Relaxed structures from a DFT study of the aqueous half-reaction [GeF(OH)4]⁻ + 2 H⁺ + 2 e⁻ ⇌ [GeF(OH)2]⁻ + 2 H2O

They can include metastable forms and fragments. Learned potentials proposed many of the starting structures.

A dissolved species (1 F, 1 Ge, 2 H and 2 O atoms, charge -1, singlet), relaxed in B3LYP-D4 in a continuum of water:
6
pbc="F F F"
Ge -0.384 0.681 -0.065
F -0.878 -0.295 -1.638
O 1.453 0.242 -0.204
O -0.614 -0.804 1.087
H 1.926 0.959 -0.654
H -1.503 -0.782 1.474

A dissolved species (1 F, 1 Ge, 2 H and 2 O atoms, charge -1, singlet), relaxed in B3LYP-D4 in a continuum of water:
6
pbc="F F F"
Ge -0.744 0.557 0.364
F -1.402 -0.197 -1.268
O 0.726 1.414 -0.452
O 0.284 -0.985 0.794
H -0.215 -1.562 1.393
H 1.351 0.773 -0.83

A dissolved species with 12 outer waters (1 F, 1 Ge, 26 H and 14 O atoms, charge -1, singlet), relaxed in B3LYP-D4 in a continuum of water:
42
pbc="F F F"
Ge -1.491 1.344 0.736
F -2.582 0.56 -0.684
O -0.392 2.328 -0.438
O -0.307 -0.145 0.728
H -0.647 -0.916 1.231
H 0.036 1.823 -1.171
O 1.972 0.579 1.945
H 1.149 0.27 1.475
H 2.166 1.444 1.514
O 0.77 -1.394 -1.385
H 0.023 -1.796 -1.894
H 0.33 -0.917 -0.629
O 2.027 3.035 0.631
H 1.918 3.768 1.254
H 1.117 2.86 0.276
O -2.169 0.258 -3.331
H -2.33 0.445 -2.378
H -3.033 0.364 -3.755
O 1.015 1.087 -2.519
H 1.927 1.397 -2.422
H 1.028 0.151 -2.196
O -0.937 -2.716 1.65
H -1.063 -3.098 2.531
H -0.04 -3.012 1.34
O 0.494 1.426 4.154
H -0.366 1.615 3.75
H 1.051 1.12 3.399
O -1.447 -2.379 -2.724
H -1.717 -1.503 -3.081
H -1.981 -2.456 -1.899
O 1.5 -3.274 0.559
H 2.191 -2.782 1.062
H 1.32 -2.697 -0.22
O -1.528 4.561 -1.479
H -0.964 5.294 -1.193
H -1.101 3.751 -1.096
O 3.42 -1.73 1.869
H 3.589 -1.98 2.79
H 2.971 -0.849 1.92
O -2.869 -2.194 -0.322
H -2.232 -2.424 0.39
H -2.819 -1.218 -0.389
